Computed values

With HSE06, we obtain for a (010) film of Co2Pt2NiAl (about 7 Å thick (on the ordered crystal's own axes), with Ru for the outermost Al) a density of states N(E) averaged over approximately EF ± 0.2 eV of 0.254 states/eV per atom, a spin polarization ratio near the Fermi energy of -6.89 % and a largest single-site spin moment (m_max) of 2.266 μB.
Calculations on the (11-20) surface of NaAg2TlSe2 (space group P-3m1) (4.5 Å film) with r2SCAN yield a theoretical energy gap of 1.5 eV.